Simulation summary

PBEsol run on MgZr6N8 (Fm-3m) finished: shear modulus μ = 170 GPa, Young's modulus E = 413 GPa
r2SCAN run on Pt3Tl2Ga (P6/mmm) finished: shear modulus μ = 41 GPa, Young's modulus E = 109 GPa